Task: estimate the HSE06+SOC result for hole transport in double perovskite NbScBa$_{2}$O$_{6}$ [No. 225].
Answer: max. power factor/τ (T = 300 K) 36 ×10¹⁰ W/(m K² s), max. power factor/τ (T = 600 K) 66 ×10¹⁰ W/(m K² s) and max. power factor/τ (T = 900 K) 82 ×10¹⁰ W/(m K² s)

Q: What does HSE06+SOC give for electrons in Na3LiP2O7 [C2221]?
A: The max. power factor/τ (T = 300 K) is 3.1 ×10¹⁰ W/(m K² s), the max. power factor/τ (T = 600 K) is 8.4 ×10¹⁰ W/(m K² s) and the max. power factor/τ (T = 900 K) is 16 ×10¹⁰ W/(m K² s).

Q: What does r2SCAN+SOC give for n-type conduction in CdAsP [No. 24] (remark: The undoped crystal's own electrons and holes change the coefficient by 10 μV/K or more up to 10¹⁸ per cm³ at 900 K, and the second set's often at heavier doping and lower temperature too. Those values hang on the gap, and on giving electrons and holes the same relaxation time. r2SCAN usually makes a gap too narrow. HSE06 gives these bands a gap of 1.16 eV)?
A: The max. power factor/τ (T = 300 K) is 5.4 ×10¹⁰ W/(m K² s), the max. power factor/τ (T = 600 K) is 17 ×10¹⁰ W/(m K² s) and the max. power factor/τ (T = 900 K) is 33 ×10¹⁰ W/(m K² s).

Q: What does r2SCAN+SOC give for n-type conduction in Hf$_{2}$Ba$_{3}$S$_{7}$ [No. 139] (remark: The undoped crystal's own electrons and holes change the coefficient by 10 μV/K or more up to 10¹⁸ per cm³ at 900 K, and the second set's often at heavier doping and lower temperature too. Those values hang on the gap, and on giving electrons and holes the same relaxation time. r2SCAN usually makes a gap too narrow. HSE06 gives these bands a gap of 1.49 eV)?
A: The max. power factor/τ (T = 300 K) is 5.8 ×10¹⁰ W/(m K² s), the max. power factor/τ (T = 600 K) is 15 ×10¹⁰ W/(m K² s) and the max. power factor/τ (T = 900 K) is 23 ×10¹⁰ W/(m K² s).